{"formula": "baddeleyite-type HfO2", "case": "Sc_Hf-In_Hf pair, charge -1, spin 1/2, about C1 symmetry, nucleus: Sc with 7 O at 2.09 to 2.26 Å, part of the defect, 2.1 Å from the atom with the most spin", "xc": "PBEsol on HSE06 geometries", "remark": "not checked against measurements; a lower, rearranged state exists", "⁴⁵Sc quadrupolar coupling constant CQ [MHz]": -13.4}
{"formula": "monoclinic ZrO2", "case": "Sc_Zr-C_O pair, charge +1, spin 1, on the O site with 3 Zr at a mean 2.09 Å, about C1 symmetry, nucleus: Sc with 6 O at 2.03 to 2.22 Å and 1 C at 2.37 Å, part of the defect, 2.37 Å from the atom with the most spin", "xc": "PBEsol on HSE06 geometries", "remark": "not checked against measurements; the sign means little, as η is near 1", "⁴⁵Sc quadrupolar coupling constant CQ [MHz]": 14.5}
{"formula": "B1 MgO", "case": "Sc_Mg-B_Mg pair, charge -1, spin 1/2, about Cs symmetry, nucleus: Sc with 6 O at 2.05 to 2.41 Å and 1 B at 2.38 Å, part of the defect, 2.38 Å from the atom with the most spin", "xc": "DD-PBE0 on HSE06 geometries", "remark": "not checked against measurements", "⁴⁵Sc quadrupolar coupling constant CQ [MHz]": -16.3}
{"formula": "zircon-type HfSiO4", "case": "Sc_Hf center, charge 0, spin 1/2, about C1 symmetry, nucleus: Sc with 8 O at 2.08 to 2.71 Å, part of the defect, 2.71 Å from the atom with the most spin", "xc": "HSE06", "remark": "not checked against measurements; a lower, rearranged state exists", "⁴⁵Sc quadrupolar coupling constant CQ [MHz]": -20.5, "quadrupole asymmetry parameter": 0.24}
{"formula": "ordered Hf0.5Zr0.5O2", "sg": "Pc", "case": "H_i-Sc_Hf pair, polar orthorhombic phase, Hf and Zr in alternate (001) planes, charge -1, spin 1/2, about C1 symmetry, nucleus: Sc with 7 O at 2.10 to 2.32 Å and 1 H at 2.36 Å, part of the defect, 3.77 Å from the atom with the most spin", "xc": "DD-PBE0 on HSE06 geometries", "remark": "not checked against measurements; this charge is never the stable one", "⁴⁵Sc quadrupolar coupling constant CQ [MHz]": -8.07}